[r2SCAN+rVV10] amorphous Al2O3 with 7.2 OH per nm², reaction O-H* + Mo(PhEt)2 → O-Mo(PhEt)(PhEt·H)* (Mo(PhEt)2 = bis(ethylbenzene)molybdenum) at a full inhibitor layer of acetic acid (bound by AcOH + OH* → C2H3O2* + H2O; 5.4 per nm²), 1.11 nm² cell (remark: an unconfirmed saddle; one patch of a glass that a learned potential made; the reference layer relaxed to a lower form; the slab has a lower form): reacting H-C distance at the transition state = 1.36 Å, reacting Mo-O distance at the transition state = 2.21 Å, reacting O-H distance at the transition state = 1.31 Å, reacting Mo-C distance at the transition state = 3.39 Å
[r2SCAN+rVV10] amorphous SiO₂ with a methylated surface, used as a model of SiOCH, having 2.8 Si-CH₃ and 1.4 OH per square nanometer, reaction O-H* + Ru(tmm)(CO)3 → O-Ru(CO)3(tmm·H)* (Ru(tmm)(CO)3 = tricarbonyl(trimethylenemethane)ruthenium) at a full inhibitor layer of butanoic acid (bound by nPrCOOH + OH* → C4H7O2* + H2O; 0.7 per nm²), 1.45 nm² supercell (remark: one patch of a glass that a learned potential made; the slab may have a lower form): reacting H-C distance at the transition state = 1.54 Å, reacting Ru-O distance at the transition state = 2.37 Å, reacting O-H distance at the transition state = 1.14 Å, reacting Ru-C distance at the transition state = 3.25 Å
[r2SCAN+rVV10] amorphous Si₃N₄ with 4.3×10¹⁴ cm⁻² NH₂ and 4.3×10¹⁴ cm⁻² NH, reaction N-H* + Ru(PhEt)(Et-chd) → N-Ru(Et-chd)(PhEt·H)* (Ru(PhEt)(Et-chd) = (1-ethyl-1,4-cyclohexadiene)(ethylbenzene)ruthenium) at a full inhibitor layer of acetic acid (bound by AcOH + NH2* → C2H3O2* + NH3; 4.3 per nm²), 1.16 nm² supercell (remark: one patch of a glass that a learned potential made; the slab has a lower form): reacting H-C distance at the transition state = 1.38 Å, reacting Ru-N distance at the transition state = 2.16 Å, reacting N-H distance at the transition state = 2.38 Å, reacting Ru-C distance at the transition state = 2.15 Å